Simulation summary

crystal, space group, system, functional, computed smallest direct gap [eV]
TaZn4PN6, Cm, -, DFT-HSE06, 3.958
GaPbTlBr6, P3, -, DFT-PBEsol, 2.365
Si4C3Ge, I-42m, -0.5% strain applied along the [110] axis, MN12-SX, 0.998
AlGa2NP2, I-4m2, -3% strain applied along the [001] axis, DFT-HSE06, 1.780